1. Mg₆AuBi₂ (P6̄2m, #189), (101̄0) face, 19.8 Å film: DFT-PBEsol calculated bandgap 0.0 eV
2. MgCuAs (P3m1, #156): HSE12s near-Fermi-level density of states (DOS, window half-width ≈ 0.2 eV) 0.062 states/eV per atom
3. Zr₂WTiTe₈ (C2/m, #12): PBEsol+DMFT largest local d moment surviving at long times in the paramagnet 0.117 μB, largest instantaneous d-electron local moment 1.567 μB, quasiparticle mass enhancement 1/Z 1.026
4. η-carbide-type Ti₃Cu₃O, Se_{O}, 1 in 4: DFT (r2SCAN) cell parameter a 11.38 Å, average of the 6 shortest interatomic distances from the doping site 2.393 Å, volume change per atom 5.501 %
5. geikielite (MgTiO₃) (R3̄, #148), Mo_{Ti}, 1 in 8: DFT-PBEsol total magnetic moment per cell 2 μB
6. 2H-SiC (P63mc): hybrid DFT (HSE06) calculated largest spacing between adjacent energy levels near the Fermi level 3.164 eV, calculated highest occupied to lowest unoccupied eigenvalue gap 3.164 eV [observed: band gap = 3.3 eV (2H, 298 K, indirect, approximate)]
7. HfFe₂Ge (Fm3̄m, #225): DFT-PBEsol E_f -0.4 eV atom⁻¹
8. VHf₄TaC₆ (P1, #1), v_{C}⁰ (next to 4 Hf and 2 V), 36-atom cell, from the pure elements: mBEEF (remark: doubtful: it includes the strain energy of another functional's geometry) formation enthalpy 0.3 eV
9. BiSbTe3 (P21/m), sheet, 2 layers: r2SCAN+D4 ionization energy 5.1 eV
10. FeAl₆ (Cmcm, #63), Zr_{Al} (site 2 of 3), 1 in 24: hybrid DFT (HSE06) energy of substitution -0.3 eV
11. TaWCr2 (Fm-3m), neutral Ta vacancy, 32-atom cell, from the pure elements: BEEF-vdW formation enthalpy 4.7 eV
12. K₂Cu₄Nb₂TeSe₇ (Cm, #8), far pair: HSEsol (remark: doubtful: it includes the strain energy of another functional's geometry) pair interaction energy (negative = attractive) 0.003 eV
13. AgCd2AlS4 (I-42m), Sn substituting for Al, 1 in 4: DFT (r2SCAN) cell parameter a 5.843 Å, unit cell dimension c 11.19 Å, average of the 4 shortest interatomic distances from the doping site 2.543 Å, volume change per atom 2.656 %
14. Ru5Co7 (P-6m2): DFT (r2SCAN) E_f 0.1 eV atom⁻¹
15. YInSe₃ (R3m, #160), free-standing 2D crystal, 1 layer: DFT (LDA) (remark: doubtful) ionization energy 4.9 eV
16. CoCrP2 (P21/m), (001) surface, 17.3 Å film: DFT-PBEsol vacuum work function 5.2 eV
17. FeCo2Ni2 (I4mm), (110) surface, 5.2 Å film: DFT-PBEsol ⟨dNN⟩ 2.415 Å, film thickness measured between the outermost atomic centers 3.508 Å, smallest interatomic separation 2.384 Å
18. TiNbWAl₉ (Cm, #8), Mo_{Nb}, 1 in 5: hybrid DFT (HSE06) near-Fermi-level density of states (DOS, window half-width ≈ 0.4 eV) 0.143 states/eV per atom
19. TaV₃Pt₄ (Fmm2, #42): MS0 (remark: doubtful: it includes the strain energy of another functional's geometry) E_f -0.7 eV atom⁻¹
20. SrAgCrSe₃ (P2₁/m, #11), Pt_{Ag}, 1 in 4: PBEsol+DMFT largest local d moment surviving at long times in the paramagnet 3.289 μB, largest instantaneous d-electron local moment 3.485 μB
21. CdI2-type HfS₂, Er_{Hf}, 1 in 9: r2SCAN+D3(BJ) (remark: doubtful) total magnetic moment per cell 2.919 μB, maximum local spin moment 2.907 μB
22. VCuAl (I4mm, #107), v_{V}⁰, 27-atom cell, from the pure elements: DFT-PBEsol formation enthalpy 1.8 eV
23. Cd₇HgS₇Se (Cm, #8), V_{Cd}⁰ (site 2 of 5), 32-atom cell: DFT (LDA) (remark: doubtful) total magnetic moment per cell 0.252 μB, maximum local spin moment 0.080 μB
24. Be2Hf (P6/mmm), (11-20) surface, 9.4 Å film: DFT (LDA) vacuum work function 4.5 eV
25. MgGa₂Al₂ (I4/mmm, #139): DFT (r2SCAN) (remark: doubtful) near-Fermi-level density of states (DOS, window half-width ≈ 0.4 eV) 0.252 states/eV per atom
26. Y₄CuIn (P2₁/m, #11), (010) face, 13.9 Å film: SCAN+rVV10 (remark: doubtful: it includes the strain energy of another functional's geometry) surface energy 1.3 J/m^2
27. V₂CdBr₆, v_{Br}⁰ (next to 1 Cd and 2 V) in a sheet, 27-atom cell: hybrid DFT (HSE06) (remark: not the ground state) calculated largest spacing between adjacent energy levels near the Fermi level 2.557 eV, calculated highest occupied to lowest unoccupied eigenvalue gap 0.580 eV, total magnetic moment per cell 17 μB, maximum local spin moment 2.544 μB
28. Pb₄SnTe₅ (I4/mmm, #139), (100) face, 9.1 Å film: hybrid DFT (HSE06) calculated lowest direct band-gap energy E_dir 1.118 eV [observed: Pb0.8Sn0.2Te (alloy, Fm-3m): band gap = 0.21 eV (300 K, p-type, electrolyte contact, near-surface region, capacitance-voltage extrapolation)]
29. cubic Hf₃N₄, Mn_{Hf}, 16.7% Mn: DFT (LDA) total magnetic moment per cell 3 μB, maximum local spin moment 2.458 μB
30. MnFe3Ni (I4mm), (110) surface, 5.9 Å film: PET-OMat-S (machine-learned potential) surface energy 2.3 J/m^2
31. HgCd₂ (I4/mmm, #139), (001) face, 4.3 Å film: DFT-PBEsol surface energy 0.7 J/m^2
32. chalcopyrite MgSiAs₂ (I4̄2d, #122), Re_{Mg}, 1 in 16: r2SCAN+rVV10 total magnetic moment per cell 1 μB, maximum local spin moment 0.453 μB